DFT results

HSE06 gives the (11-20) surface of rhombohedral HfV$_3$C$_4$ (R-3m, #166) (6.0 Å thick layer) a work function of 3.91 eV.